Ga4SeS3 [C2/m], sheet, 1 layer by HSE06+D3 → calculated band-gap energy 3.27 eV
InSnSb [R3m], (11-20) surface, 8.5 Å film by hybrid DFT (HSE06) → N(E) within ~0.2 eV of EF 0.192 states/eV per atom
yttrium cobalt palladium carbide Y₂CoPdC [#12] by DFT (PBEsol) → N(E) within ~0.4 eV of EF 0.495 states/eV per atom
FeSeO₄ [#31], (100) surface, 11.9 Å film by BEEF-vdW (remark: not the ground state) → maximum atom-resolved spin moment 3.635 μ_B